rev-vdW-DF2 run on elementary step SiHOC(CH₃)(CHC(CH₃)(O))(ads) → acac(ads) + SiH(ads) on the Mo(321) surface, acac: acetylacetonate (remark: not checked against measurements) finished: reaction energy relative to isolated adsorbed species, without coadsorbate interactions = -0.65 eV
rev-vdW-DF2 run on Mo(NH₃)Cl*-to-Mo(HCl)(NH₂)* conversion on Mo/N-terminated beta-Mo₂N(001) (remark: this method puts whole depositions too far uphill) finished: reaction energy relative to isolated adsorbed species, without coadsorbate interactions = 1.58 eV
rev-vdW-DF2 run on AlH₃F(ads) → AlH₃(ads) + F(ads) on RhAl(110) with mixed Al/Rh termination (remark: this method puts whole depositions too far uphill) finished: reaction energy relative to isolated adsorbed species, without coadsorbate interactions = 1.00 eV
RPBE//r2SCAN+rVV10 run on bare W(110), reaction HfCpCl3 → Hf(C5H5)Cl2* + Cl* (HfCpCl3 = trichloro(cyclopentadienyl)hafnium), 1.13 nm² cell (remark: not checked against measurements) finished: energy change of reaction from isolated reactants to adsorbed products = -0.89 eV
rev-vdW-DF2 run on Si₂Cl₆(ads) → SiCl₂SiCl₃(ads) + Cl(ads) on CoSi(100) with mixed Co/Si termination (remark: not checked against measurements; an adsorbate has partly split) finished: reaction energy relative to isolated adsorbed species, without coadsorbate interactions = -0.89 eV
optB88-vdW//rev-vdW-DF2 run on elementary step CH₃F* → CH₃* + F* on Si-terminated MoSi₂(101̄1) (hexagonal phase) (remark: not checked against measurements) finished: reaction energy relative to isolated adsorbed species, without coadsorbate interactions = -2.13 eV
r2SCAN+rVV10//rev-vdW-DF2 run on reaction Co(Cp)* → Co* + (Cp)* on Al/Co-terminated CoAl(110) (remark: this method puts whole depositions too far uphill; the energy of spin polarization is rev-vdW-DF2's; the program warned about an electronic state; the slab's lower magnetic state isn't used) finished: reaction energy relative to isolated adsorbed species, without coadsorbate interactions = 0.85 eV
HSE06-D3(BJ)//r2SCAN+rVV10 run on Cl-terminated Si(001)-(2×1) under −3.0% in-plane strain, reaction C (second layer) + Si (top layer) → C (top layer) + Si (second layer) (direct exchange between the top two layers; the two bonded atoms swap places directly, with no adatom or vacancy to help), 2.22 nm² surface cell (remark: not checked against measurements) finished: reaction energy ΔE = 1.49 eV
RPBE//rev-vdW-DF2 run on reaction Ir(C2H4)2(Cp)* + H* → Ir(C2H4)2* + CpH* on Si-terminated IrSi(011) (axes b < a < c) (remark: this method puts whole depositions too far uphill; an adsorbed state has a lower form, perhaps behind a barrier) finished: reaction energy relative to isolated adsorbed species, without coadsorbate interactions = -2.08 eV
optB88-vdW//r2SCAN+rVV10 run on bare C54-TiSi2(001), reaction [C4H9S]* + HfCl4 → Cl* + [C4H9S]HfCl3 at a full inhibitor layer of butanethiol (bound by BuSH → C4H9S* + H*; 5.1 per nm²), less one molecule per cell,, 1.57 nm² cell (remark: not checked against measurements; the separated products may be too high; the slab has a lower form) finished: overall reaction energy, separated reactants to separated products = 1.60 eV
RPBE//r2SCAN+rVV10 run on amorphous SiO₂ with 4.1 × 10¹⁴ F atoms/cm², etch step (*O)2SiF2 + HF(g) + HF(g) → (*O)SiF3 + *OH + HF(g) (HF breaking the Si-O back bond, with a second HF as the proton's relay), at the Si atom initially bonded to two F (1.56, 1.58 Å) and two O (1.60, 1.61 Å), 1.61 Å bond cleaved, 1.45 nm² surface cell (remark: not checked against measurements; one patch of a glass that a learned potential made; one site of one small amorphous model; the surface is metastable, as it has a lower form) finished: overall reaction energy (isolated reactants to isolated products) = -0.10 eV, ΔE (separated reactants → adsorbed products) = -0.30 eV, energy required to desorb the volatile reaction product = 0.20 eV
ωB97M-V//r2SCAN+rVV10 run on amorphous Al2O3 with 7.2 OH per nm², reaction O-H* + HfCl4 → O-HfCl3* + HCl at a full inhibitor layer of butylphosphonic acid (bound by BuPO3H2 + OH* → PC4H10O3* + H2O; 5.4 per nm²), less one molecule per cell,, 1.11 nm² cell (remark: not checked against measurements; one patch of a glass that a learned potential made; the reference layer relaxed to a lower form; the slab has a lower form) finished: overall reaction energy, separated reactants to separated products = -0.01 eV
HSE06-D3(BJ)//r2SCAN+rVV10 run on H-terminated Si(001)-(2×1) except at the reaction site, reaction SiHCl(g) → SiHCl* (addition to dangling bonds; the Si atom bridges the two sites) at the two atoms of one dimer (bare Ge and bare Ge), 2.36 nm² surface cell (remark: not checked against measurements; other bonds change too) finished: energy of reaction, from isolated reactants to product = -2.23 eV
optB88-vdW//rev-vdW-DF2 run on the reaction CH2C(C)C(C)CHCHC* → CH2C(C)CCHCHC* + C* on Ru(0001) (remark: not checked against measurements) finished: reaction energy relative to isolated adsorbed species, without coadsorbate interactions = 0.39 eV
HSE06-D3(BJ)//r2SCAN+rVV10 run on a-TiO₂ (4.1 OH/nm²), reaction O-H* + Mo(NtBu)2(NMe2)2 → O-Mo(NtBu)(NHtBu)(NMe2)2* (Mo(NtBu)2(NMe2)2 = bis(tert-butylimido)bis(dimethylamido)molybdenum), 1.46 nm² supercell (remark: not checked against measurements; one patch of a glass that a learned potential made) finished: energy change of reaction from isolated reactants to adsorbed products = -2.34 eV
rev-vdW-DF2//r2SCAN+rVV10 run on Al(111) at a terrace loading of 0.9 Cl/nm², etch step *Al + *Cl → AlCl(g) (the Al is an adatom, and takes Cl from the terrace), 1.10 nm² surface cell (remark: not checked against measurements) finished: energy of reaction with the products at infinite separation = 1.04 eV, surface reaction energy before product desorption = -0.04 eV, energy of the desorbed gaseous product relative to its adsorbed state = 1.07 eV, ΔEr to the lowest-energy adsorbed product found = -0.34 eV, ΔE_des of the volatile product from its most stable adsorbed configuration located = 1.38 eV